P on Si's site next to a vacancy of Si in 4H-SiC (space group P63mc) (4H polytype, charge -2, spin 1/2, on the hexagonal site of Si and the quasi-cubic site of Si, about C1 symmetry, nucleus: C with 4 Si at 1.88 to 1.90 Å, 2.92 Å from the atom with the most spin) was studied in hybrid DFT (HSE06), where its A(¹³C) principal value (smallest in magnitude) equals 10.8 MHz, its middle principal component of the carbon-13 HFC tensor (ordered by magnitude) equals 10.8 MHz, its largest-magnitude principal value of the ¹³C hyperfine tensor equals 27.6 MHz and its core-polarization contribution to the ¹³C isotropic hyperfine coupling constant equals -5.87 MHz.